First-principles data

Crystal; Functional; Band gap shift due to zero-point motion in a fixed cell, with phonons from r2SCAN [meV]; Fixed-cell band-gap renormalisation at 300 K using r2SCAN phonons [meV]
FLi; r2SCAN's harmonic phonons; -1249; -1443